Computed values

Crystal  Symmetry  Case  Theory  Remark  Result
KHTeOF4  P21  holes  r2SCAN+SOC  The holes are so heavy that they may hop rather than move in bands, which the calculation assumes  thermopower at 600 K for a doping level of 1e+18 cm⁻³ 840 uV/K; thermopower at 600 K for a doping level of 1e+19 cm⁻³ 642 uV/K; thermopower at 600 K for a doping level of 1e+20 cm⁻³ 443 uV/K; thermopower at 600 K for a doping level of 1e+21 cm⁻³ 241 uV/K
BaYAgSe3  Cmcm, orthorhombic  n-type carriers  r2SCAN+SOC  -  thermopower at 600 K for a doping level of 1e+18 cm⁻³ -550 uV/K; thermopower at 600 K for a doping level of 1e+19 cm⁻³ -354 uV/K; thermopower at 600 K for a doping level of 1e+20 cm⁻³ -170 uV/K; thermopower at 600 K for a doping level of 1e+21 cm⁻³ -51 uV/K
perovskite cesium cadmium fluoride  -  holes in the valence band  HSE06+SOC  -  thermopower at 600 K for a doping level of 1e+18 cm⁻³ 752 uV/K; thermopower at 600 K for a doping level of 1e+19 cm⁻³ 554 uV/K; thermopower at 600 K for a doping level of 1e+20 cm⁻³ 356 uV/K; thermopower at 600 K for a doping level of 1e+21 cm⁻³ 158 uV/K
Y4N2Se2S  C2/m, monoclinic  n-type carriers  HSE06+SOC  -  thermopower at 600 K for a doping level of 1e+18 cm⁻³ -642 uV/K; thermopower at 600 K for a doping level of 1e+19 cm⁻³ -444 uV/K; thermopower at 600 K for a doping level of 1e+20 cm⁻³ -245 uV/K; thermopower at 600 K for a doping level of 1e+21 cm⁻³ -57 uV/K
sodium hexafluoroarsenate (NaAsF6)  Fm-3m, cubic  n-type carriers  HSE06+SOC  -  thermopower at 600 K for a doping level of 1e+18 cm⁻³ -555 uV/K; thermopower at 600 K for a doping level of 1e+19 cm⁻³ -358 uV/K; thermopower at 600 K for a doping level of 1e+20 cm⁻³ -172 uV/K; thermopower at 600 K for a doping level of 1e+21 cm⁻³ -50 uV/K
pyrochlore-type Pd2In2O7  -  n-type carriers  HSE06+SOC  -  thermopower at 600 K for a doping level of 1e+18 cm⁻³ -827 uV/K; thermopower at 600 K for a doping level of 1e+19 cm⁻³ -629 uV/K; thermopower at 600 K for a doping level of 1e+20 cm⁻³ -431 uV/K; thermopower at 600 K for a doping level of 1e+21 cm⁻³ -238 uV/K
ordered Hg0.5Zn0.5S  I-42d, tetragonal  holes in the valence band  r2SCAN+SOC  The undoped crystal's own electrons and holes change the coefficient by 10 μV/K or more up to 10¹⁸ per cm³ at 900 K, and the second set's often at heavier doping and lower temperature too. Those values hang on the gap, and on giving electrons and holes the same relaxation time. r2SCAN usually makes a gap too narrow. HSE06 gives these bands a gap of 1.62 eV  thermopower at 600 K for a doping level of 1e+18 cm⁻³ 667 uV/K; thermopower at 600 K for a doping level of 1e+19 cm⁻³ 470 uV/K; thermopower at 600 K for a doping level of 1e+20 cm⁻³ 278 uV/K; thermopower at 600 K for a doping level of 1e+21 cm⁻³ 114 uV/K
Ca2BiF  P21/c  holes  r2SCAN+SOC  The undoped crystal's own electrons and holes change the coefficient by 10 μV/K or more up to 10¹⁸ per cm³ at 900 K, and the second set's often at heavier doping and lower temperature too. Those values hang on the gap, and on giving electrons and holes the same relaxation time. r2SCAN usually makes a gap too narrow  thermopower at 600 K for a doping level of 1e+18 cm⁻³ 528 uV/K; thermopower at 600 K for a doping level of 1e+19 cm⁻³ 332 uV/K; thermopower at 600 K for a doping level of 1e+20 cm⁻³ 152 uV/K; thermopower at 600 K for a doping level of 1e+21 cm⁻³ 59 uV/K
cesium aluminum chloride (CsAlCl4)  Pnma, orthorhombic  n-type carriers  r2SCAN+SOC  -  thermopower at 600 K for a doping level of 1e+18 cm⁻³ -477 uV/K; thermopower at 600 K for a doping level of 1e+19 cm⁻³ -282 uV/K; thermopower at 600 K for a doping level of 1e+20 cm⁻³ -113 uV/K
CaB5O7F3  Cmc21, orthorhombic  n-type carriers  r2SCAN+SOC  -  thermopower at 600 K for a doping level of 1e+18 cm⁻³ -524 uV/K; thermopower at 600 K for a doping level of 1e+19 cm⁻³ -327 uV/K; thermopower at 600 K for a doping level of 1e+20 cm⁻³ -147 uV/K; thermopower at 600 K for a doping level of 1e+21 cm⁻³ -17 uV/K
ordered Zr0.5Ti0.5O2  P1, triclinic  n-type carriers  HSE06+SOC  The electrons are so heavy that they may hop rather than move in bands, which the calculation assumes  thermopower at 600 K for a doping level of 1e+18 cm⁻³ -770 uV/K; thermopower at 600 K for a doping level of 1e+19 cm⁻³ -571 uV/K; thermopower at 600 K for a doping level of 1e+20 cm⁻³ -372 uV/K; thermopower at 600 K for a doping level of 1e+21 cm⁻³ -172 uV/K
Nd2O2S  P-3m1  electrons  r2SCAN+SOC  -  thermopower at 600 K for a doping level of 1e+18 cm⁻³ -590 uV/K; thermopower at 600 K for a doping level of 1e+19 cm⁻³ -392 uV/K; thermopower at 600 K for a doping level of 1e+20 cm⁻³ -203 uV/K; thermopower at 600 K for a doping level of 1e+21 cm⁻³ -67 uV/K